First-principles data

| crystal | space group | system | theory | remark | result |
|---|---|---|---|---|---|
| the reaction Ti(CH3)2Cp2* + H* → Ti(CH3)2(Cp)* + CpH* on Si-terminated C49-TiSi2(021) (axes a < c < b) | - | - | rev-vdW-DF2 | this method puts whole depositions too far uphill | reaction energy (each species adsorbed separately) -0.06 eV |
| AlN (wurtzite), In content 16.7% and Y content 16.7% of cation sites | - | fully relaxed, single Al₃₂In₈Y₈N₄₈ SQS | HSE06 on r2SCAN+rVV10 geometries | this method missed its lab check | calculated band gap (counting any defect levels) 3.44 eV |
| orthorhombic HfO₂ | Pca2₁ | strontium–hydrogen complex (Sr_Hf–Hᵢ), charge 0, spin 1/2, about C1 symmetry, nucleus: Hf with 7 O at 2.01 to 2.32 Å, 2.09 Å from the atom with the most spin | PBEsol on HSE06 geometries | this charge is never the stable one; the electron may be partly the host's own | net spin on the atom (in its Voronoi cell) -0.007 electrons |
| missing O atom near the interface of noncrystalline SiO₂ with the β-Ga₂O₃(2̄01) surface | - | d = 1.3 Å from interface 2 into a-SiO₂, local coordination 2 × Si | HSE06 | one site in one model; this method missed its lab check | effective correlation energy U (charge +1) -0.93 eV |
| CdSe | P63mc | wurtzite structure, in shear on (10-10) along [-12-10], other stresses relaxed | r2SCAN | - | distance between the Cd-Se neighbours that the load stretches most (at 17.5% shear strain) 2.685 Å; distance between the Cd-Se neighbours that the load stretches most (at 21% shear strain) 2.698 Å; distance between the Cd-Se neighbours that the load stretches most (at 24.5% shear strain) 2.712 Å; distance between the Cd-Se neighbours that the load stretches most (at 28% shear strain) 2.725 Å; distance between the Cd-Se neighbours that the load stretches most (at 31.5% shear strain) 2.738 Å; distance between the Cd-Se neighbours that the load stretches most (at 35% shear strain) 2.748 Å |
| cubic CoSi | P2₁3 | free-standing (100) nanofilm (thickness 1.75 nm), 32 atomic layers, Co/Si termination on both surfaces, each cut 0.87 Å above the next Co/Si layer, ordered O adlayer on the top surface at 5.2 atoms/nm², T = 300 K, transport along the higher-conductance in-plane <100> direction | r2SCAN | not checked against measurements; magnetic here, unlike the bulk, perhaps spuriously; for the clean film: functionals differ widely on its moments | ratio to the clean film's ballistic conductance (along the same crystal direction) 0.756 |
| gas-phase conversion of Ti(CH₃O)Br₃ to Ti(CH₃O)₂Br₂ via protonolysis by CH₃OH with release of HBr | - | - | ωB97M-V//ωB97X-D3(BJ) | this method missed its lab check on activation energies | activation enthalpy at 298 K (from separated reactants, singlet path) 15.3 kJ/mol |
| surface reaction Pt(CH₂CHCH₂)* + O* ⟶ Pt(CH₂CHCH)* + OH* on the Pt(111) slab | - | - | rev-vdW-DF2 | this method puts whole depositions too far uphill | reaction energy (each species adsorbed separately) 0.26 eV |
| 3-atom Mo nanocluster on the Si(100)-(2×1) surface whose dimer atoms are each terminated by one H | - | lowest-energy configuration found, surface reaction allowed | r2SCAN+rVV10 | this method missed its lab check; an atom lies within the surface; includes the cost of raising sunken adatoms to the surface; it reacts with the surface, and a lower structure may well be missing | binding energy per atom against isolated adatoms (positive if bound) 0.34 eV |
| the first transition state in the aqueous cleavage of the Ga-N bond of GaF2(H2O)-NHGa(OH)2(H2O) (a cluster model of GaN) by HF with H3O⁺ | - | 3 further explicit waters, etchant at 1 mol/L, its parts already together, a path on which the metal first binds the new group; at this point: Ga-F forms and H transfer | ωB97M-V/SMD//B3LYP-D4 | - | Ga-N Wiberg bond order (bond to the leaving group) 0.56; intrinsic atomic orbital charge on the central Ga 1.41 e; intrinsic atomic orbital charge on the leaving N -0.94 e; Ga-F Wiberg bond order (forming bond) 0.12 |
| m-ZrO₂ | - | chlorine–scandium complex (Cl_O–Sc_Zr), charge -1, spin 1/2, on the O site with 3 Zr at a mean 2.09 Å, about C1 symmetry, nucleus: Zr with 6 O at 2.11 to 2.28 Å and 1 Cl at 2.44 Å, with the most spin | PBEsol on HSE06 geometries | not checked against measurements | quadrupole coupling eQVzz/h of ⁹¹Zr -18.1 MHz |
| MgO | - | carbon dopant on an oxygen site | r2SCAN | - | Bader charge of the C atom (defect charge +6) 1.82 e |